1. AlN with dual cation substitution by Ca (8.33%) and Zr (8.33%) in the layered-hexagonal (h-BN-type) phase, layers held planar, clamped to the wurtzite phase's (0001) plane at 0% biaxial strain, one quasi-random Al40Ca4Zr4N48 cell: LDA (remark: not checked against measurements) film energy relative to the wurtzite-type film 323.0 meV per formula unit
2. layered hexagonal phase of ZnO with a cadmium cation fraction of 8.33%, constrained to stay flat, clamped to the wurtzite phase's (0001) plane at -2% biaxial strain, one quasi-random Zn44Cd4O48 cell: HSE06 on r2SCAN+rVV10 geometries (remark: not checked against measurements) film energy relative to the wurtzite-type film 357.2 meV per formula unit
3. GaN with dual cation substitution by Ca (8.33%) and Zr (8.33%) in the layered-hexagonal (h-BN-type) phase, layers held planar, clamped to the wurtzite phase's (0001) plane at 0% biaxial strain, one quasi-random Ga40Ca4Zr4N48 cell: r²SCAN (remark: not checked against measurements) film energy relative to the wurtzite-type film 431.4 meV per formula unit
4. layered hexagonal phase of Al0.75Sc0.25N with zirconium on 6.25% of the cation sites and a compensating cation-vacancy concentration of 2.08% of those sites, constrained to stay flat, clamped to the wurtzite phase's (0001) plane at -3% biaxial strain, one quasi-random Al32Sc12Zr3N48 cell: r2SCAN+rVV10 (remark: not checked against measurements) film energy relative to the wurtzite-type film 390.4 meV per formula unit
5. layered hexagonal phase of GaN with an indium cation fraction of 16.7%, constrained to stay flat, clamped to the wurtzite phase's (0001) plane at -1% biaxial strain, one quasi-random Ga40In8N48 cell: HSE06 on r2SCAN+rVV10 geometries (remark: not checked against measurements) film energy relative to the wurtzite-type film 596.7 meV per formula unit
6. layered hexagonal phase of ZnO with a calcium cation fraction of 8.33%, constrained to stay flat, clamped to the wurtzite phase's (0001) plane at 0% biaxial strain, one quasi-random Zn44Ca4O48 cell: PBEsol (remark: not checked against measurements) film energy relative to the wurtzite-type film 217.1 meV per formula unit
7. AlN with dual cation substitution by Ca (8.33%) and Hf (8.33%) in the layered-hexagonal (h-BN-type) phase, layers held planar, clamped to the wurtzite phase's (0001) plane at -2% biaxial strain, one quasi-random Al40Ca4Hf4N48 cell: HSE06 on r2SCAN+rVV10 geometries (remark: not checked against measurements) film energy relative to the wurtzite-type film 509.2 meV per formula unit
8. AlN with dual cation substitution by Mg (16.7%) and Hf (16.7%) in the layered-hexagonal (h-BN-type) phase, layers held planar, clamped to the wurtzite phase's (0001) plane at -3% biaxial strain, one quasi-random Al32Mg8Hf8N48 cell: LDA (remark: not checked against measurements) film energy relative to the wurtzite-type film 453.9 meV per formula unit